DFT results

a free-standing (110) film of 4 cation layers cut from non-polar orthorhombic (Pbcn) Hf0.5Zr0.5O2, indexed on a 5.0 × 5.7 × 5.2 Å cell, Hf and Zr in alternate planes, bare
functional: one-shot HSE06 on r2SCAN+rVV10 orbitals and geometries
remark: not checked against measurements; the k-mesh can miss a band edge
electron affinity measured from the bulk E_C to the mean of the two surface vacuum levels: 1.26 eV

a free-standing (011) film of 8 cation layers cut from polar orthorhombic (Pca21) HfO2, polar axis c, with 1 × (O replaced by NH) on each face per 37 Å² cell
functional: one-shot HSE06 on r2SCAN+rVV10 orbitals and geometries
remark: not checked against measurements; it may have no barrier to the lower form; sensitive to the arrangement of H; only metastable; the k-mesh can miss a band edge
depth of the bulk conduction band minimum below the vacuum level of the positive polar face: 0.04 eV
electron affinity χ of the negatively poled surface, referenced to the bulk conduction band minimum: 1.32 eV

a free-standing (101) film of 8 cation layers cut from polar orthorhombic (Pca21) ZrO2, polar axis c, with 2 × (O replaced by 2 F) on each face per 37 Å² cell
functional: one-shot HSE06 on r2SCAN+rVV10 orbitals and geometries
remark: not checked against measurements; it may have no barrier to the lower form; only metastable; the k-mesh can miss a band edge
depth of the bulk conduction band minimum below the vacuum level of the positive polar face: 2.93 eV
electron affinity χ of the negatively poled surface, referenced to the bulk conduction band minimum: 5.39 eV

free-standing TiO2 in the rutile structure (P42/mnm, (100) slab, thickness = 6 cation layers), 1 adsorbed H2O per face in a 2×2 cell (54 Å²)
functional: r2SCAN+rVV10
remark: not checked against measurements; sensitive to the arrangement of H; the k-mesh can miss a band edge
electron affinity measured from the bulk E_C to the mean of the two surface vacuum levels: 5.19 eV